{"compound": "La9InSn2", "space_group": "P4/mmm", "method": "r²SCAN", "saturation magnetization [T]": 0.065, "spin polarization P at the Fermi energy [%]": 4}
{"compound": "Y2Mn3Ge4", "space_group": "Cmce", "method": "r²SCAN", "saturation magnetization [T]": 0.24, "spin polarization P at the Fermi energy [%]": 0.0}
{"compound": "Y4NiCr3O12", "space_group": "P-1", "method": "r2SCAN+U", "saturation magnetization [T]": 0.21}
{"compound": "Tl₂VF₆", "space_group": "C2/m", "method": "r2SCAN+U", "saturation magnetization [T]": 0.081}
{"compound": "RbNpTiO₅", "space_group": "C2/c", "method": "r²SCAN", "saturation magnetization [T]": 0.17}
{"compound": "TiBO₃", "space_group": "C2/c", "method": "r2SCAN+U", "saturation magnetization [T]": 0.25}
{"compound": "ScGaCr₂O₆", "space_group": "R3", "method": "r2SCAN+U", "saturation magnetization [T]": 0.69}
{"compound": "Cs2KWF6", "space_group": "R-3m", "method": "r2SCAN+U", "saturation magnetization [T]": 0.17}